Computed values

Crystal	System	Theory	Remark	Thermochemical threshold Eth(0 K) [eV]
gas-phase dissociative electron attachment e⁻ + CoCl2(OMe2) → CoCl2⁻ + Me2O	-	B2GP-PLYP-D3(BJ)//ωB97X-D3(BJ)	not checked against measurements; spin-contaminated	-1.76
reaction WH₂Cl(g) + e⁻ → WHCl(g) + H⁻(g)	-	ωB97M-V//ωB97X-D3(BJ)	not checked against measurements	2.22
gas-phase ion-pair formation e⁻ + B(NMe3) → B⁻ + NMe3⁺ + e⁻	-	r2SCAN-D4//ωB97X-D3(BJ)	not checked against measurements	8.00
the gas-phase dissociative ionization e⁻ + ZrCp(NMe2) → ZrCp + NMe2⁺ + 2 e⁻	-	B2GP-PLYP-D3(BJ)//ωB97X-D3(BJ)	not checked against measurements; a ground state's spin is unsure; the ion is taken intact, though it has a lower isomer	12.82
the gas-phase dissociative electron attachment e⁻ + AlOCl → AlCl⁻ + O	-	CCSD(T)//ωB97X-D3(BJ)	not checked against measurements	4.20
gas-phase negative ion formation via e⁻ + CF₂Cl₂ → CFCl₂⁻ + F	-	B2GP-PLYP-D3(BJ)//ωB97X-D3(BJ)	not checked against measurements	2.82
gas-phase dissociative ionization e⁻ + BMeCl2 → BMeCl + Cl⁺ + 2 e⁻	-	r2SCAN-D4//ωB97X-D3(BJ)	not checked against measurements	18.11
reaction FCN(g) + e⁻ → CN(g) + F⁻(g)	parent molecule: cyanogen fluoride	ωB97M-V//ωB97X-D3(BJ)	not checked against measurements	2.17
gas-phase ion-pair dissociation e⁻ + TeOF → TeO⁺ + F⁻ + e⁻	-	B2GP-PLYP-D3(BJ)//ωB97X-D3(BJ)	not checked against measurements	9.36
gas-phase ion-pair dissociation e⁻ + SnHF₂ → SnF₂⁺ + H⁻ + e⁻	-	PBE0-D3(BJ)//ωB97X-D3(BJ)	not checked against measurements	11.19
gas-phase ion-pair dissociation e⁻ + GaH(OH)₂ → Ga(OH)₂⁺ + H⁻ + e⁻	-	PBE0-D3(BJ)//ωB97X-D3(BJ)	not checked against measurements	10.45
electron-impact cracking of TaO₂F gas to TaO₂⁺ + F + 2e⁻	-	CCSD(T)//ωB97X-D3(BJ)	not checked against measurements	14.50
the gas-phase ion-pair formation e⁻ + BH2(CF3) → BH2⁺ + CF3⁻ + e⁻	-	B2GP-PLYP-D3(BJ)//ωB97X-D3(BJ)	not checked against measurements	10.86
gas-phase dissociative electron attachment e⁻ + IrMe → Ir + CH3⁻	-	r2SCAN-D4//ωB97X-D3(BJ)	not checked against measurements	3.01
gas-phase ion-pair formation e⁻ + GeCl2(OMe2) → GeCl2⁻ + Me2O⁺ + e⁻	-	r2SCAN-D4//ωB97X-D3(BJ)	not checked against measurements	8.62
fragmentation of gaseous SbO₂(OH) into SbO₂ and OH⁻ upon electron capture	-	r2SCAN-D4//ωB97X-D3(BJ)	not checked against measurements	1.10
the gas-phase dissociative ionization e⁻ + Mo(CO)5(N2) → Mo(CO)5⁺ + N2 + 2 e⁻	-	PBE0-D3(BJ)//ωB97X-D3(BJ)	not checked against measurements	9.18
gas-phase ion-pair formation e⁻ + Mo(C4H6)(CO)3 → Mo(CO)3⁻ + 1,3-C4H6⁺ + e⁻	ligand: butadiene	B2GP-PLYP-D3(BJ)//ωB97X-D3(BJ)	not checked against measurements	9.93
electron-impact cracking of BH(NH₃) gas to B(NH₃)⁺ + H + 2e⁻	-	PBE0-D3(BJ)//ωB97X-D3(BJ)	not checked against measurements; a ground state's spin is unsure	9.55
gas-phase ion-pair formation e⁻ + YMeCl2 → YCl2⁺ + CH3⁻ + e⁻	-	B2GP-PLYP-D3(BJ)//ωB97X-D3(BJ)	not checked against measurements	9.46
gas-phase dissociative electron attachment e⁻ + WO2H(OiPr) → WO2H⁻ + OiPr	-	r2SCAN-D4//ωB97X-D3(BJ)	not checked against measurements; a ground state's spin is unsure	3.00
gas-phase dissociative electron attachment e⁻ + SiH3(hfac) → SiH2(hfac) + H⁻	hfac: hexafluoroacetylacetonato	B2GP-PLYP-D3(BJ)//ωB97X-D3(BJ)	not checked against measurements	1.19
electron-impact cracking of COCl₂ gas to CCl₂⁺ + O + 2e⁻	-	PBE0-D3(BJ)//ωB97X-D3(BJ)	not checked against measurements	16.21
the gas-phase ion-pair formation e⁻ + GaMe(OtBu) → Ga(OtBu)⁺ + CH3⁻ + e⁻	-	r2SCAN-D4//ωB97X-D3(BJ)	not checked against measurements	9.57
gas-phase reaction e + Ru(NH₃) → Ru⁺ + NH₃ + 2e	-	B2GP-PLYP-D3(BJ)//ωB97X-D3(BJ)	not checked against measurements; a ground state's spin is unsure; an atom's spin-orbit lowering may be too small	7.55
gas-phase dissociative ionization e⁻ + Nb(NtBu)(NEt2)2 → Nb(NtBu)(NEt2) + NEt2⁺ (rearranged) + 2 e⁻	-	ωB97M-V//ωB97X-D3(BJ)	not checked against measurements; a ground state's spin is unsure	9.04
gas-phase dissociative ionization e⁻ + ZnH(iPr) → ZnH⁺ + iPr + 2 e⁻	-	ωB97M-V//ωB97X-D3(BJ)	not checked against measurements	10.46
gas-phase negative ion formation via e⁻ + FeI₂(CO)₃ → FeI(CO)₃⁻ + I	-	ωB97M-V//ωB97X-D3(BJ)	not checked against measurements; a ground state's spin is unsure	-0.98
gas-phase dissociative electron attachment e⁻ + PhCN → Ph⁻ + CN	parent molecule: benzonitrile	r2SCAN-D4//ωB97X-D3(BJ)	not checked against measurements	4.74
the gas-phase dissociative electron attachment e⁻ + Ni(CO)2(py) → Ni(CO)2⁻ + pyridine	py: pyridine	B2GP-PLYP-D3(BJ)//ωB97X-D3(BJ)	not checked against measurements; the double hybrid and the other functionals disagree; spin-contaminated	2.75
the gas-phase dissociative electron attachment e⁻ + WF5(NEt2) → WF5⁻ + NEt2	-	r2SCAN-D4//ωB97X-D3(BJ)	not checked against measurements	1.14
gas-phase dissociative ionization e⁻ + Si(OEt)2 → Si(OEt) + OEt⁺ (rearranged) + 2 e⁻	-	PBE0-D3(BJ)//ωB97X-D3(BJ)	not checked against measurements	10.90